DFT results

Within B2GP-PLYP-D3(BJ)//ωB97X-D3(BJ), the reaction HfCl2I(g) → HfClI(g) + Cl(g) (remark: not checked against measurements) is found to have a bond dissociation energy at 0 K of 5.22 eV.

Within PBE0-D3(BJ), gaseous MgCp(OEt) is found to have a r_min(Mg–C), centre to ligand of 2.301 Å, a d_max(Mg-C), center to ligand of 2.305 Å, an interatomic distance between the central magnesium atom and the oxygen atom of the ligand of 1.768 Å, a q_IAO of the central Mg of 1.76 e and a q(Mg) of the central atom from Bader analysis of 1.73 e.

N2* → 2 N* on NH-precovered Mo(110) (12.5 NH/nm²) (A = 1.12 nm²) was studied in optB88-vdW//rev-vdW-DF2 (remark: the same calculation in rev-vdW-DF2 missed its lab check on clean surfaces' barriers; the layer rearranges into a higher form than its reference, and a lower one may exist), where its ETS − EIS, with the adsorbed reactant as initial state equals 1.24 eV, its Ea,rev (from separately adsorbed products) equals 2.93 eV, its apparent activation energy relative to the gas-phase reactant equals 0.65 eV and its ΔETS relative to the clean surface (gas-phase reference for both) equals 1.59 eV.

WF6 adsorbed on clean Ru(0001) (supercell area of 1.01 nm²) was studied in transition-state theory on optB88-vdW//r2SCAN+rVV10 (remark: not checked against measurements), where its Arrhenius desorption activation energy of the intact molecule at 250 °C equals 0.65 eV, its decadic logarithm of the molecular desorption rate constant in s⁻¹ at 150 °C equals 9.2, its decadic logarithm of the molecular desorption rate constant in s⁻¹ at 250 °C equals 10.7, its decadic logarithm of the molecular desorption rate constant in s⁻¹ at 350 °C equals 11.7 and its decadic logarithm of the molecular desorption rate constant in s⁻¹ at 450 °C equals 12.4.